Calculated properties

[r2SCAN+rVV10] rhombohedral HoNaSe2 (R-3m, No. 166): volume = 24.8 Å³ per atom
[DFT-r2SCAN] tetragonal Al3ZnY4 (P4/mmm, No. 123): mean Bader basin volume (Y) = 17.7 Å³, mean Bader basin volume (Zn) = 26.4 Å³, mean Bader basin volume (Al) = 29.6 Å³
[DFT-r2SCAN] Ti6SnBi2 (P-62m): absorption of a small sphere in water (400 to 700 nm) = 17 μm²/μm³, absorption of a small sphere in water (700 to 1350 nm) = 4.7 μm²/μm³
[r2SCAN+rVV10] cubic SnRb4S4 (P-43n, No. 218): mean Bader basin volume (Rb) = 30.0 Å³, mean Bader basin volume (Sn) = 16.7 Å³, mean Bader basin volume (S) = 41.0 Å³
[r2SCAN shifted to the HSE06 gap] LaGd3S6 (P21/m): refractive index at long wavelengths = 2.51, electronic permittivity = 6.29, refractive index at 589 nm = 2.69, birefringence at long wavelengths = 0.027, birefringence at 589 nm = 0.033, onset of direct absorption at 1 per μm = 2.56 eV
[DFT-r2SCAN] Li3Pd4Sb (I4/mmm): quadrupole coupling size (Sb) = 70.5 MHz, highest NQR line (Sb) = 21.1 MHz
[DFT-r2SCAN] IrVO5 (C2/c): mean Bader basin volume (Ir) = 11.1 Å³, mean Bader basin volume (V) = 7.7 Å³, mean Bader basin volume (O) = 14.6 Å³
[r2SCAN+rVV10] triclinic Cu2U3O8(CO3)2(OH)2·4H2O (P-1, No. 2): elastic constant (C11) = 129 GPa, elastic constant (C12) = 30.4 GPa, elastic constant (C13) = 30.1 GPa, elastic constant (C22) = 64.5 GPa, elastic constant (C23) = 42.7 GPa, elastic constant (C33) = 71.7 GPa
[DFT-r2SCAN] tetragonal InMg2SrSi (I4mm, No. 107): absorption of a small sphere in water (400 to 700 nm) = 15 μm²/μm³, absorption of a small sphere in water (700 to 1350 nm) = 7.4 μm²/μm³
[r2SCAN+rVV10] monoclinic Tl4TeBrF (P2_1/m, No. 11): energy above hull = 44 meV/atom, cohesive energy = 2.96 eV/atom, density = 8.05 g/cm³, formation energy with spin-orbit coupling = -0.843 eV/atom
[r2SCAN+U] tetragonal PuBaRbO4 (I4mm, No. 107): electrons per atom (filled shells, Rb 4p) = 5.9, band centre from the valence band top (filled shells, Rb 4p) = -9.87 eV, electrons per atom (filled shells, Ba 5p) = 5.9, band centre from the valence band top (filled shells, Ba 5p) = -11.66 eV, electrons per atom (filled shells, Pu 6d) = 1.7, band centre from the valence band top (filled shells, Pu 6d) = -3.15 eV
[DFT-r2SCAN] Sr7O(BO3)4 (C2/c): electron density of states mass = 1.8 m_e, effective density of conduction states at 300 K = 6.2e+19 per cm³, distance to the next conduction band = 0.51 eV, hole mass = 36 m_e, hole density of states mass = 16 m_e, effective density of valence states at 300 K = 1.7e+21 per cm³